First-principles data

| formula | space group | system | theory | remark | result |
|---|---|---|---|---|---|
| rutile SnO2 | P4_2/mnm, #136 | Ga-H pair (Ga_Sn–H_i), charge 0, Cs symmetry, local vibrational mode: the highest of 4, mainly a stretch of O-H | HSE06 at r²SCAN's lattice | - | harmonic wavenumber 3546 cm-1 |
| clean Mo(110) | - | band of the antisymmetric C-H stretch of CH3 bonded to Mo and Si (2 modes per cell) at the reacting site after the step SiHMe3 → SiMe3* + H*, simulation cell of 1.1 nm² | DFT-PBEsol | such values missed their lab check in r2SCAN+rVV10; the product may have lower forms | harmonic wavenumber (intensity-weighted mean) 3041 cm-1 |
| Si(110) slab with H atoms on the remaining surface sites | - | band of the bend of SiH bonded to three Si (8 modes per cell) at the reacting site after the step BCl3(g) → BCl2* + Cl* (at two bonded surface atoms (bare Si and bare Si)), simulation cell of 1.3 nm² | DFT-PBEsol | the product may have lower forms | harmonic wavenumber (intensity-weighted mean) 594 cm-1 |
| diamond-cubic Ge | Fd-3m | Al on Ge's site next to N on Ge's site, at the measured lattice, charge 0, C3v symmetry, local vibrational mode: the 3rd highest of 4, shared by the defect's N and Al, 2-fold degenerate | DFT-HSE06 | - | harmonic wavenumber (64-site cell, one k-point) 336 cm-1 |
| β-Si3N4(0001) with 6.0 NH2 and 6.0 NH per nm² | - | gain peak (mostly the scissor of NH2 bonded to Si) in the infrared difference spectrum (after less before, reacting groups only, field normal to the surface, 20 cm-1 line width) of the step N-H* + HfI4 → N-HfI3* + HI, 1.5 nm² cell | r²SCAN+rVV10 | such values missed their lab check in r2SCAN+rVV10; the product may have lower forms | harmonic wavenumber 1575 cm-1 |
| aminated monoclinic HfO2(001) with 3.8 bridging NH2 and 3.8 bridging OH per nm² | - | band of the bend of NH bonded to three Hf (the higher in wavenumber of 2 such; one mode per cell) at the reacting site after the step N-H* + HfCl4 → N-HfCl3* + HCl, simulation cell of 1.1 nm² | r²SCAN+rVV10 | such values missed their lab check in r2SCAN+rVV10; the product may have lower forms | harmonic wavenumber 758 cm-1 |
| OH-terminated α-cristobalite SiO2(101) with 4.9 single Si-OH groups per nm² | - | band of the symmetric Si-C stretch of CH3 bonded to Si (mixed with the symmetric Si-O stretch of O bonded to two Si; one mode per cell) at the reacting site before the step O-SiMe3* + AlMe2(OiPr) → O-AlMe(OiPr)* + SiMe4 (earlier: SiMe3(NMe2) binds at O-H and loses NMe2 as HNMe2), simulation cell of 1.6 nm² | rev-vdW-DF2 | such values missed their lab check in r2SCAN+rVV10; less sure, as it couples to atoms that were held | harmonic wavenumber 579 cm-1 |
| wurtzite GaN | P6_3mc, #186 | Li replacing Ga (LiGa), charge -2, C3v symmetry, local vibrational mode: the 3rd highest of 7, 2-fold degenerate, in a phonon gap | DFT-r2SCAN | its lab check passed, but had no case like this | harmonic wavenumber 516 cm-1; harmonic wavenumber (from the fewer displacements used to compare functionals) 518 cm-1 |
| clean Ru(0001) | - | band of the W-F stretch of F bonded to W (one mode per cell) at the reacting site before the step WF5* → WF4* + F* (earlier: WF6 dissociates at its bond to F), simulation cell of 1.0 nm² | rev-vdW-DF2 | such values missed their lab check in r2SCAN+rVV10 | harmonic wavenumber 655 cm-1 |
| clean W(110) | - | band of the rock of CH3 bonded to Si (mixed with the rock of CH3 bonded to Si and W; the higher in wavenumber of 2 such; one mode per cell) at the reacting site after the step SiMe3(NMe2) → SiMe3* + NMe2*, simulation cell of 1.1 nm² | rev-vdW-DF2 | such values missed their lab check in r2SCAN+rVV10; the product may have lower forms | harmonic wavenumber 799 cm-1 |
| Si0.5Ge0.5(100), with OH on each dimer's Si and H on its Ge, on alternate sides of the row | - | band of the bend of GeH bonded to Ge and two Si (2 modes per cell) at the reacting site before the step O-H* + SiMe3(NMe2) → O-SiMe3* + HNMe2, 1.2 nm² cell | DFT-PBEsol | one random arrangement of the alloy | harmonic wavenumber (intensity-weighted mean) 535 cm-1 |
| HfZrO4 | Pc | C on O's site next to Si on Hf's site, polar orthorhombic phase, Hf and Zr in alternate (001) planes, charge +2, at a 4-fold site of O, C1 symmetry, local vibrational mode: the 3rd highest of 3, shared by the defect's Si and C | RPBE at r²SCAN's lattice | its lab check passed, but had no case like this; may lie within the host's longitudinal optical band | harmonic wavenumber 810 cm-1 |
| clean Ir(111) | - | band of the scissor of CH2 bonded to C and Ir (mixed with the C-C stretch of CH2 bonded to C and Ir; one mode per cell) at the reacting site after the step Pt(MeCp)Me3 → C9H15Pt* + H* (Pt(MeCp)Me3 dissociates at a C-H bond of the ring's methyl), simulation cell of 1.0 nm² | rev-vdW-DF2 | such values missed their lab check in r2SCAN+rVV10; the product may have lower forms | harmonic wavenumber 1425 cm-1 |
| a-InGaZnO4 (6.9 OH/nm²) | - | band of the O-H stretch of OH bonded to Ga (one mode per cell) at the reacting site after the step O-MoO2Cl* + H2O → O-MoO2(OH)* + HCl (earlier: MoO2Cl2 binds at O-H and loses Cl as HCl), simulation cell of 1.2 nm² | rev-vdW-DF2 | such values missed their lab check in r2SCAN+rVV10; one small patch, and a learned potential made the glass; the product may have lower forms | harmonic wavenumber 3677 cm-1 |
| wurtzite ZnO | - | Cu-Li pair (Cu_Zn–Li_i), charge +1, C1 symmetry, local vibrational mode: the 2nd highest of 2, mostly of atoms other than the defect's Li, in a phonon gap | DFT-r2SCAN | its lab check passed, but had no case like this | harmonic wavenumber 308 cm-1; harmonic wavenumber (¹⁸O in place of ¹⁶O at an O 1.88 Å from the defect's Li) 299 cm-1 |
| ZB GaAs | - | Mg-S pair (MgGa–SAs), charge 0, C3v symmetry, local vibrational mode: the 2nd highest of 2, 2-fold degenerate | DFT-r2SCAN | - | harmonic wavenumber 324 cm-1; harmonic wavenumber (64-site cell, one k-point) 329 cm-1; harmonic wavenumber (²⁶Mg in place of ²⁴Mg at the defect's Mg) 315 cm-1 |